Relaxed structures from a DFT study of the recoil ejection of Hf from the surface of initially bare monoclinic HfO2(-111), then modified (O replaced by S: 0.8 per nm²)

They can include metastable forms, forms that only their symmetry keeps from distorting, and reference structures, such as a clean host or a free molecule. Many lattices were held, and may come from another functional. Learned potentials proposed many of the starting structures, and made any amorphous part.

A slab (36 Hf, 71 O and 1 S atoms), relaxed in r2SCAN with the first 36 atoms held:
108
Lattice="11.8704 0 0 -4.9449 11.0328 0 0 0 23" pbc="T T F"
O 7.925 3.174 2
O 2.319 6.852 2
O -3.286 10.529 2
O 10.59 0.415 2.448
O 4.985 4.093 2.448
O -0.62 7.771 2.448
O 4.385 0.5 2.553
O -1.22 4.177 2.553
O 5.045 7.855 2.553
O 8.164 0.628 2.949
Hf 9.442 2.306 2.904
O 2.559 4.306 2.949
Hf 3.837 5.984 2.904
O -3.046 7.983 2.949
Hf -1.768 9.662 2.904
O 1.771 1.988 3.135
O 8.036 5.665 3.135
O 2.431 9.343 3.135
Hf 3.791 2.556 3.16
Hf -1.815 6.234 3.16
Hf 4.451 9.911 3.16
Hf 6.25 0.095 3.445
Hf 0.579 0.316 3.425
Hf 0.645 3.773 3.445
Hf 6.844 3.994 3.425
Hf 6.91 7.45 3.445
Hf 1.239 7.671 3.425
O 5.826 2.099 3.943
O 0.221 5.776 3.943
O 6.486 9.454 3.943
O -0.571 2.208 4.154
O 5.695 5.886 4.154
O 0.089 9.564 4.154
O 8.513 3.061 4.492
O 2.908 6.738 4.492
O -2.697 10.416 4.492
O 3.738 2.888 5.124
O -1.869 6.567 5.129
O 4.396 10.246 5.12
O 6.629 0.18 5.489
O 1.032 3.849 5.492
O 7.296 7.529 5.491
O 0.227 0.261 5.734
O 6.495 3.948 5.729
O 0.884 7.62 5.73
Hf 5.484 2.026 6.023
Hf -0.123 5.7 6.025
Hf 6.146 9.376 6.025
O 4.218 0.431 6.221
O -1.384 4.104 6.199
O 4.873 7.787 6.195
Hf -0.29 2.231 6.266
Hf 5.975 5.921 6.264
Hf 0.368 9.596 6.272
Hf 8.546 3.546 6.49
Hf 2.935 7.22 6.488
Hf -2.666 10.877 6.506
O 9.64 1.67 6.557
O 4.036 5.347 6.564
O -1.566 9.022 6.56
Hf 8.371 0.08 6.718
Hf 2.768 3.754 6.724
Hf -2.83 7.436 6.748
O 1.777 1.824 7.042
O 8.031 5.526 7.049
O 2.414 9.199 7.032
O 7.216 1.922 7.257
O 1.616 5.598 7.26
O -3.997 9.265 7.258
O 4.521 2.895 7.628
O -1.083 6.548 7.634
O 5.157 10.238 7.621
O -0.255 2.698 8.267
O 6.007 6.416 8.263
O 0.37 10.056 8.289
O 8.835 3.548 8.581
O 3.217 7.234 8.592
O -2.377 10.874 8.645
O 8.027 0.025 8.803
O 2.428 3.693 8.805
O -3.119 7.398 8.843
Hf 1.416 1.78 9.326
Hf 7.617 2.026 9.298
Hf 7.669 5.488 9.33
Hf 2.01 5.683 9.304
Hf 2.044 9.144 9.332
Hf -3.699 9.383 9.346
O 0.172 0.134 9.57
Hf 4.47 3.272 9.584
O 6.497 3.827 9.58
Hf -1.109 6.783 9.623
Hf 5.079 10.589 9.583
O 0.888 7.449 9.661
O 0.104 5.109 9.807
Hf 5.056 7.159 9.839
O 6.296 8.848 9.791
O 5.715 1.548 9.856
Hf -1.194 3.424 9.852
Hf -0.476 10.94 9.872
O 9.465 1.611 10.209
O 3.872 5.292 10.195
O 3.285 1.736 10.271
O -2.337 5.29 10.289
O 3.902 9.043 10.285
O 0.335 2.581 10.747
O 6.583 6.308 10.735
O 1.062 10.057 10.733
S -1.835 8.971 10.998
